DFT results

B3LYP-D4/C-PCM run on third transition state in the aqueous cleavage of the Si-Si bond of SiH(OH)-SiH2 in the ring SiH(OH)(SiH2)4 (a cluster model of amorphous silicon) by OH⁻, 3 further explicit waters, etchant at 1 mol/L, associative path; at this point: H transfer finished: Si–Si(leaving group) distance = 4.068 angstrom, imaginary frequency magnitude = 1138 cm^-1
B3LYP-D4/C-PCM run on second intermediate in the aqueous cleavage of the Si-Si bond of SiF3-SiH2SiH3 (a cluster model of silicon) by F⁻, 3 further explicit waters, etchant at 1 mol/L, associative path; at this point: adduct finished: Si–Si(leaving group) distance = 2.391 angstrom, d(Si–O) of the new bond = 2.009 angstrom, angle between the newly formed bond and the leaving-group bond = 90 °
B3LYP-D4/C-PCM run on transition state in the aqueous oxidation of the Si-Si bond of SiH2F-SiH3 (a cluster model of silicon) by H2O2 with HCl, 3 further explicit waters, etchant at 1 mol/L, its parts already together, one-step oxidation; at this point: 3 Si-O bonds form, Si-Si breaks, O-O breaks and 2 H transfers finished: Si–Si(leaving group) distance = 2.431 angstrom, imaginary frequency magnitude = 470 cm^-1
B3LYP-D4/C-PCM run on second transition state in the aqueous cleavage of the Si-Si bond of SiF3-Si(OH)3 (a cluster model of silicon) by OH⁻, 3 further explicit waters, etchant at 1 mol/L, associative path; at this point: Si-Si breaks and H transfer finished: Si–Si(leaving group) distance = 3.271 angstrom, imaginary frequency magnitude = 154 cm^-1
B3LYP-D4/C-PCM run on second intermediate in the aqueous cleavage of the Si-Si bond of SiH(OH)-Si on an edge of a ten-atom cage cut from silicon and capped with H, as on a (100) face (a cluster model of silicon) by NH2O⁻, 3 further explicit waters, etchant at 1 mol/L, associative path; at this point: with the bond broken and a new group on the center finished: Si–Si(leaving group) distance = 4.351 angstrom
B3LYP-D4/C-PCM run on second intermediate of Si–Si bond scission in SiF3–Si(OH)3 (Si cluster model) by aqueous HF2⁻, 3 further explicit waters, etchant at 1 mol/L, associative path; at this point: adduct finished: Si–Si(leaving group) distance = 2.388 angstrom
B3LYP-D4/C-PCM run on the first transition state in the aqueous cleavage of the Si-Si bond of SiH-Si at a corner of a ten-atom cage cut from silicon and capped with H, as on a (111) face (a cluster model of silicon) by OH⁻, 3 further explicit waters, etchant at 1 mol/L, associative path; at this point: Si-O forms finished: Si–Si(leaving group) distance = 2.340 angstrom, imaginary frequency magnitude = 106 cm^-1, forming Si–O bond distance = 2.546 angstrom, angle between the incoming and leaving groups at the reaction center = 82 °
B3LYP-D4/C-PCM run on first intermediate in the aqueous cleavage of the Si-Si bond of SiH(NH2)2-SiH3 (a cluster model of silicon-rich nitride) by F⁻, 3 further explicit waters, etchant at 1 mol/L, associative path; at this point: adduct finished: Si–Si(leaving group) distance = 2.364 angstrom, d(Si–F) of the new bond = 1.827 angstrom, angle between the newly formed bond and the leaving-group bond = 91 °
B3LYP-D4/C-PCM run on intermediate in the aqueous oxidation of the Si-Si bond of SiH-Si at a corner of a ten-atom cage cut from silicon and capped with H, as on a (111) face (a cluster model of silicon) by ClO⁻, 3 further explicit waters, etchant at 1 mol/L, multistep oxidation; at this point: with the bond whole finished: Si–Si(leaving group) distance = 2.369 angstrom
B3LYP-D4/C-PCM run on second intermediate of Si–Si bond scission in Si(SiH3)(OH)2–SiH3 (Si cluster model) by aqueous HF2⁻, 6 further explicit waters, etchant at 1 mol/L, associative path; at this point: with the bond broken and a new group on the center finished: Si–Si(leaving group) distance = 4.153 angstrom, d(Si–F) of the new bond = 1.628 angstrom, angle between the newly formed bond and the leaving-group bond = 127 °
B3LYP-D4/C-PCM run on first intermediate in the aqueous oxidation of the Si-Si bond of Si(SiH3)F2-SiH3 (a cluster model of silicon) by HO2⁻, 6 further explicit waters, etchant at 1 mol/L, multistep oxidation; at this point: adduct finished: Si–Si(leaving group) distance = 2.360 angstrom, d(Si–O) of the new bond = 1.957 angstrom, angle between the newly formed bond and the leaving-group bond = 88 °
B3LYP-D4/C-PCM run on first transition state of silicon wet etching by HF, modelled as aqueous cleavage of the Si-Si bond of the cluster Si(SiH3)(OH)2-SiH3, 6 further explicit waters, etchant at 1 mol/L, associative path; at this point: Si-F forms finished: Si–Si(leaving group) distance = 2.340 angstrom, imaginary frequency magnitude = 67 cm^-1, forming Si–F bond distance = 2.319 angstrom, angle between the incoming and leaving groups at the reaction center = 75 °